Relaxed structures from a DFT study of the aqueous cleavage of the Si-N bond of SiF2-NH in the ring SiF2NH(SiH2NH)3 (a cluster model of silicon nitride) by HF2⁻; 3 further explicit waters

They can include metastable forms and fragments. Learned potentials proposed many of the starting structures.

The reactants' complex (4 F, 17 H, 4 N, 3 O and 4 Si atoms, charge -1, singlet), relaxed in B3LYP-D4 in a continuum of water:
32
pbc="F F F"
F -2.036 2.707 2.124
Si -0.818 1.782 1.599
F -0.24 1.196 2.989
N -1.319 0.473 0.672
Si -1.489 0.331 -1.055
N -0.03 -0.059 -1.88
Si 1.015 0.974 -2.774
N 1.423 2.378 -1.845
Si 1.678 2.491 -0.146
N 0.258 2.822 0.814
F 0.083 -2.233 3.229
F -1.911 -1.939 2.14
O 0.81 -2.816 -0.935
O -1.788 -3.43 -0.068
O 1.936 -1.66 1.354
H -1.564 -0.38 1.2
H -2.502 -0.726 -1.271
H -1.948 1.631 -1.598
H 0.325 -1.009 -1.703
H 0.414 1.491 -4.031
H 2.195 0.143 -3.126
H 1.457 3.258 -2.363
H 2.199 1.186 0.318
H 2.626 3.596 0.116
H 0.067 3.818 0.952
H -1.88 -2.878 0.747
H 1.224 -2.425 -0.132
H -0.873 -2.096 2.725
H -2.41 -3.039 -0.7
H -0.1 -3.056 -0.649
H 1.918 -0.7 1.224
H 1.28 -1.831 2.068

The products' complex (4 F, 17 H, 4 N, 3 O and 4 Si atoms, charge -1, singlet), relaxed in B3LYP-D4 in a continuum of water:
32
pbc="F F F"
F 2.655 1.13 1.057
Si 1.773 1.878 -0.216
F 3.156 1.775 -1.215
N 1.359 0.055 -0.89
Si 0.293 -0.07 -2.334
N -1.257 0.59 -2.051
Si -2.695 -0.278 -1.619
N -2.622 -1.114 -0.11
Si -2.648 -0.448 1.482
N -1.06 -0.35 2.166
F 0.884 2.52 -1.538
F 2.25 3.423 0.289
O 3.151 -1.411 1.839
O 0.358 1.838 0.781
O 0.602 -2.396 1.112
H 2.259 -0.393 -1.098
H 0.092 -1.517 -2.58
H 1.041 0.535 -3.45
H -1.283 1.602 -1.911
H -2.96 -1.311 -2.647
H -3.773 0.736 -1.57
H -2.325 -2.09 -0.176
H -3.305 0.876 1.322
H -3.437 -1.296 2.41
H 3.869 -1.759 1.289
H -1.002 -0.359 3.185
H -0.395 2.273 0.362
H 3.022 -0.488 1.532
H 0 -1.728 1.53
H 0.96 -0.506 -0.126
H 1.504 -2.123 1.386
H -0.465 0.405 1.79

An intermediate (4 F, 17 H, 4 N, 3 O and 4 Si atoms, charge -1, singlet), relaxed in B3LYP-D4 in a continuum of water:
32
pbc="F F F"
F 0.905 -0.556 -2.007
Si 0.309 1.035 -1.66
F -0.18 2.626 -1.316
N 1.639 1.191 -0.396
Si 2.797 -0.192 -0.134
N 1.99 -1.549 0.508
Si 0.955 -2.752 -0.196
N -0.724 -2.306 -0.244
Si -1.616 -1.322 -1.373
N -1.213 0.359 -1.292
F 0.568 1.532 1.952
F 0.805 1.507 -3.144
O -0.993 -0.558 2.187
O -3.189 1.099 1.585
O -1.321 3.189 1.218
H 1.174 1.37 0.564
H 3.732 0.331 0.885
H 3.49 -0.435 -1.409
H 2.019 -1.587 1.53
H 1.485 -3.095 -1.531
H 1.015 -3.935 0.695
H -1.32 -2.971 0.254
H -1.44 -1.826 -2.756
H -3.043 -1.45 -0.992
H -1.121 3.206 0.266
H -1.925 0.984 -0.917
H -0.6 2.602 1.575
H -0.839 -1.098 1.386
H -0.363 0.207 2.107
H -2.505 0.426 1.803
H -2.649 1.904 1.419
H 2.159 2.064 -0.568

An intermediate (4 F, 17 H, 4 N, 3 O and 4 Si atoms, charge -1, singlet), relaxed in B3LYP-D4 in a continuum of water:
32
pbc="F F F"
F -2.07 1.719 -1.872
Si -0.748 1.276 -1.013
F -0.58 -0.104 -2.061
N 0.856 1.718 -1.402
Si 1.918 0.836 -2.446
N 2.294 -0.761 -1.868
Si 1.324 -2.197 -1.762
N 0.323 -2.294 -0.348
Si -1.221 -1.668 0.03
N -1.169 0.115 0.34
F -0.972 2.575 0.046
F 0.481 0.46 2.356
O -3.433 0.893 1.943
O -1.485 1.244 3.834
O 2.726 -0.106 1.114
H 1.245 2.526 -0.92
H 1.362 0.773 -3.819
H 3.204 1.576 -2.483
H 3.298 -0.952 -1.834
H 2.291 -3.316 -1.663
H 0.468 -2.369 -2.954
H 0.803 -2.692 0.462
H -2.244 -1.906 -1.002
H -1.644 -2.24 1.327
H -2.066 0.42 0.784
H -0.471 0.278 1.137
H -3.786 1.766 1.717
H -2.796 1.058 2.685
H -1.562 0.641 4.587
H -0.69 0.925 3.316
H 2.471 -0.3 0.193
H 1.875 0.107 1.577

An intermediate (4 F, 17 H, 4 N, 3 O and 4 Si atoms, charge -1, singlet), relaxed in B3LYP-D4 in a continuum of water:
32
pbc="F F F"
F 0.517 3.096 0.206
Si 0.049 1.494 0.501
F -0.505 -0.129 0.701
N -0.721 1.434 -1.319
Si -1.813 0.052 -1.717
N -0.945 -1.398 -1.969
Si -0.065 -2.476 -0.925
N 1.548 -2.007 -0.534
Si 2.173 -0.74 0.472
N 1.66 0.841 -0.008
F -1.531 2.042 0.952
F 0.478 1.606 2.166
O -0.441 -0.152 4.012
O 1.906 0.768 -2.8
O -2.934 0.66 2.889
H 0.041 1.462 -2.01
H -2.829 -0.018 -0.655
H -2.45 0.413 -3.006
H -0.813 -1.611 -2.96
H 0.055 -3.741 -1.693
H -0.85 -2.704 0.305
H 2.236 -2.362 -1.2
H 3.653 -0.793 0.323
H 1.846 -1.052 1.887
H -2.167 0.283 3.369
H 2.398 1.54 0.094
H -2.51 1.154 2.158
H -0.184 -1.048 3.745
H -0.035 0.433 3.334
H 1.602 -0.111 -3.073
H 1.862 0.744 -1.802
H -1.23 2.317 -1.444

An intermediate (4 F, 17 H, 4 N, 3 O and 4 Si atoms, charge -1, singlet), relaxed in B3LYP-D4 in a continuum of water:
32
pbc="F F F"
F 0.893 -0.677 -2.205
Si 0.268 0.969 -2.123
F -0.339 2.568 -2.109
N 1.56 1.377 -1.018
Si 2.652 0.211 -0.334
N 1.829 -0.975 0.614
Si 1.001 -2.403 0.127
N -0.709 -2.183 -0.148
Si -1.574 -1.387 -1.447
N -1.237 0.289 -1.617
F 0.675 0.678 3.03
F 0.583 1.11 -3.738
O -1.635 -0.687 2.172
O -2.485 1.7 1.135
O 0.144 2.271 1.338
H 0.568 1.949 0.501
H 3.546 0.984 0.567
H 3.487 -0.489 -1.337
H 1.567 -0.638 1.546
H 1.718 -2.97 -1.038
H 1.05 -3.389 1.239
H -1.24 -2.985 0.205
H -1.373 -2.114 -2.725
H -3.011 -1.514 -1.083
H -0.839 2.17 1.206
H -1.961 0.937 -1.316
H 0.46 1.403 2.293
H -1.297 -1.182 1.388
H -0.831 -0.323 2.591
H -2.306 0.8 1.513
H -3.034 2.15 1.796
H 1.868 2.35 -1.026

An intermediate (4 F, 17 H, 4 N, 3 O and 4 Si atoms, charge -1, singlet), relaxed in B3LYP-D4 in a continuum of water:
32
pbc="F F F"
F -0.183 -1.867 2.409
Si 0.181 -0.61 1.318
F 1.653 -0.275 2.078
N 0.944 -1.679 0.075
Si 0.008 -2.8 -0.853
N -0.773 -2.077 -2.222
Si -1.932 -0.805 -2.339
N -1.339 0.801 -2.034
Si -1 1.697 -0.617
N 0.415 1.039 0.283
F -1.345 -0.79 0.537
F 0.424 2.019 3.98
O 2.261 -0.166 -1.888
O -0.681 0.522 2.527
O 1.526 3.272 1.956
H 1.814 -2.089 0.42
H 0.947 -3.816 -1.402
H -1.018 -3.509 -0.048
H -0.265 -2.231 -3.096
H -2.384 -0.785 -3.753
H -3.074 -1.078 -1.443
H -0.996 1.262 -2.88
H -0.593 3.056 -1.047
H -2.126 1.788 0.326
H 1.172 0.876 -0.396
H 0.791 1.779 0.905
H 1.622 -0.041 -2.606
H 1.789 -0.76 -1.238
H -1.365 0.062 3.037
H -0.134 1.206 3.229
H 2.485 3.148 1.999
H 1.175 2.85 2.783

An intermediate (4 F, 17 H, 4 N, 3 O and 4 Si atoms, charge -1, singlet), relaxed in B3LYP-D4 in a continuum of water:
32
pbc="F F F"
F 1.342 -1.15 -2.017
Si 1.433 -0.923 -0.315
F 3.112 -0.681 -0.423
N 1.212 1.002 -0.777
Si 0.61 2.231 0.386
N -0.978 1.878 0.918
Si -1.476 1.11 2.384
N -1.188 -0.608 2.375
Si 0.415 -1.247 2.675
N 1.406 -0.59 1.453
F 1.602 -2.606 -0.152
F -1.973 -0.827 -2.134
O -0.483 -2.394 -3.7
O -0.411 -1.098 -0.305
O -0.909 1.474 -2.783
H 2.132 1.299 -1.125
H 1.537 2.328 1.525
H 0.611 3.494 -0.389
H -1.706 1.985 0.207
H -2.926 1.332 2.573
H -0.682 1.727 3.475
H -1.981 -1.198 2.639
H 0.249 -2.725 2.694
H 0.967 -0.821 3.988
H -1.162 -1.867 -3.217
H 2.308 -0.255 1.79
H -1.069 -0.979 -1.118
H 0.329 -2.133 -3.226
H 0.592 1.066 -1.606
H -0.883 -0.876 0.536
H -1.366 0.609 -2.609
H -0.665 1.444 -3.72

An intermediate (4 F, 17 H, 4 N, 3 O and 4 Si atoms, charge -1, singlet), relaxed in B3LYP-D4 in a continuum of water:
32
pbc="F F F"
F -0.554 2.671 0.975
Si -0.94 1.05 1.4
F -1.186 -0.616 1.791
N -1.53 0.695 -0.285
Si -2.619 -0.623 -0.565
N -1.819 -2.151 -0.761
Si -0.696 -3.002 0.232
N 0.881 -2.283 0.384
Si 1.531 -1.068 1.393
N 0.943 0.579 0.954
F -2.469 1.506 1.983
F -0.305 1.307 2.968
O 0.385 0.162 -2.233
O 2.548 1.819 -2.057
O 1.609 3.811 -0.327
H -0.302 0.339 -1.52
H -3.658 -0.754 0.488
H -3.314 -0.366 -1.856
H -1.815 -2.476 -1.729
H -0.467 -4.303 -0.446
H -1.247 -3.23 1.583
H 1.53 -2.586 -0.345
H 2.995 -1.04 1.163
H 1.248 -1.249 2.826
H 1.944 3.103 -0.922
H 1.525 1.277 1.431
H 0.847 3.406 0.131
H 0.638 -0.765 -2.102
H 1.788 1.189 -2.145
H 3.244 1.308 -1.616
H 1.107 0.74 -0.045
H -1.841 1.55 -0.75
